DFT results

According to r²SCAN+rVV10, non-crystalline Hf0.53Y0.47OxNy (N/(N+O) = 0.22) (remark: a learned potential made the glass) has an electronic dielectric constant of 4.76 and a static dielectric constant of 21.5.
According to r²SCAN+rVV10, non-crystalline Ta0.59Al0.41O2.09 (remark: a learned potential made the glass) has an electronic dielectric constant of 3.65 and a static dielectric constant of 12.7.
At the r²SCAN+rVV10 level, non-crystalline Si0.7B0.23Ca0.07OxNy (N/(N+O) = 0.19) (remark: a learned potential made the glass; the cells have voids) shows an electronic dielectric constant of 2.50 and a static dielectric constant of 5.23.
According to r²SCAN+rVV10, non-crystalline Al0.72Ta0.28O1.78 (remark: a learned potential made the glass) has an electronic dielectric constant of 3.20 and a static dielectric constant of 10.6.
At the r²SCAN+rVV10 level, non-crystalline Se0.5Ge0.25Sb0.25 (remark: a learned potential made the glass) shows an electronic dielectric constant of 12.6 and a static dielectric constant of 27.4.
According to r²SCAN+rVV10, non-crystalline Si46Sn15Te39 (remark: a learned potential made the glass) has an electronic dielectric constant of 14.4 and a static dielectric constant of 21.9.
According to r²SCAN+rVV10, non-crystalline Zr0.58La0.25Hf0.17O1.875 (remark: a learned potential made the glass) has an electronic dielectric constant of 4.50 and a static dielectric constant of 25.1.
At the r²SCAN+rVV10 level, non-crystalline Ge9S10Se81 (remark: a learned potential made the glass) shows an electronic dielectric constant of 6.81 and a static dielectric constant of 8.55.
At the r²SCAN+rVV10 level, amorphous Zn57In43 oxide (remark: a learned potential made the glass) shows an electronic dielectric constant of 4.55 and a static dielectric constant of 15.3.
At the r²SCAN+rVV10 level, non-crystalline B0.57Mg0.31Si0.12O1.405 (remark: a learned potential made the glass) shows an electronic dielectric constant of 2.39 and a static dielectric constant of 5.44.
According to r²SCAN+rVV10, non-crystalline Si0.66B0.34O1.83 (remark: a learned potential made the glass) has an electronic dielectric constant of 2.11 and a static dielectric constant of 3.57.
According to r²SCAN+rVV10, non-crystalline Hf0.63Ti0.19Al0.18O1.91 (remark: a learned potential made the glass) has an electronic dielectric constant of 4.40 and a static dielectric constant of 21.0.
At the r²SCAN+rVV10 level, non-crystalline Si0.67B0.19Al0.08Ca0.06OxNy (N/(N+O) = 0.55) (remark: a learned potential made the glass) shows an electronic dielectric constant of 3.21 and a static dielectric constant of 7.24.
According to r²SCAN+rVV10, amorphous Ga31In29Sn21Zn19 oxide (remark: a learned potential made the glass) has an electronic dielectric constant of 4.14 and a static dielectric constant of 13.7.
At the r²SCAN+rVV10 level, non-crystalline In0.89Hf0.11O1.555 (remark: a learned potential made the glass) shows an electronic dielectric constant of 4.41 and a static dielectric constant of 16.6.
According to r²SCAN+rVV10, non-crystalline Hf0.93La0.07OxNy (N/(N+O) = 0.35) (remark: a learned potential made the glass) has an electronic dielectric constant of 5.52 and a static dielectric constant of 24.6.